Q: What does PBEsol give for a (100)-oriented surface of Nb$_{3}$S$_{8}$Ta (No. 65) (8.5 Å film)?
A: The work function is 5.23 eV.

Task: estimate the PBE0 result for Cl$_{6}$KNb (No. 4).
Answer: calculated widest gap near the Fermi level 4.111 eV and calculated gap between filled and empty levels 4.111 eV

Q: What does MACE-MPA-0+D3(BJ) (machine-learned potential) give for AsGa$_{3}$P$_{2}$ (No. 36)?
A: The formation energy is -0.38 eV per atom.

Task: estimate the LDA result for the Ti$_{Mn}$ defect in GaMnPt (No. 194) (16.7% Ti).
Answer: density of states within about 0.4 eV of the Fermi level 0.610 states/eV per atom, spin polarisation near the Fermi level -18.27 %, net spin moment of the cell 14.89 μB and largest spin moment on one atom 3.020 μB

Q: What does HSE06@PBE give for BaHgO$_{2}$ (No. 166)?
A: The calculated band gap is 3.91 eV.

Q: What does PBEsol give for a (110)-oriented surface of LaMgSi (No. 109) (7.7 Å film)?
A: The density of states within about 0.2 eV of the Fermi level is 0.665 states/eV per atom.

Q: What does PBEsol give for the Se$_{As}$ defect in AsIn$_{2}$P (No. 31) (1 in 8) (remark: doubtful)?
A: The substitution energy is -0.22 eV.

Q: What does revPBE give for the Si$_{Ga}$ defect in GaIn$_{2}$O$_{6}$Sc (No. 146) (1 in 4) (remark: doubtful: it includes the strain energy of another functional's geometry)?
A: The substitution energy is -0.63 eV.

Q: What does PBE give for a neutral Ge vacancy (site 2 of 4) in Sn3SiGe4 (P3m1) (32-atom cell, from the pure elements)?
A: The formation energy is 1.39 eV.

Q: What does r2SCAN give for a (110)-oriented surface of CdPt$_{2}$Zn (No. 123) (6.1 Å film)?
A: The work function is 4.70 eV.

Task: estimate the PBEsol result for a (010)-oriented surface of AsGa$_{3}$PSb (No. 44) (6.1 Å film).
Answer: surface energy 0.69 J/m²

Task: estimate the PBE result for a (100)-oriented surface of Ba$_{4}$Sr (No. 87) (16.2 Å film).
Answer: density of states within about 0.2 eV of the Fermi level 1.313 states/eV per atom

Q: What does MACE-MPA-0 (machine-learned potential) give for a (010)-oriented surface of AuCuSn$_{8}$ (No. 21) (5.9 Å film)?
A: The surface energy is 0.30 J/m².

Q: What does rev-vdW-DF2 give for a (11$\bar{2}$0)-oriented surface of C$_{2}$HfNb (No. 166) (9.7 Å film)?
A: The density of states within about 0.2 eV of the Fermi level is 0.379 states/eV per atom.

Task: estimate the HSE06 result for a neutral S interstitial in BeCdZn2S4 (P3m1) (32-atom cell).
Answer: calculated widest gap near the Fermi level 2.960 eV and calculated gap between filled and empty levels 2.960 eV

Q: What does PBEsol give for a (100)-oriented surface of As$_{2}$CaFeMn (No. 119) (5.7 Å film)?
A: The mean distance to the nearest neighbour is 2.466 Å, the distance between the film's outermost nuclei is 4.140 Å and the shortest distance between two atoms is 2.295 Å.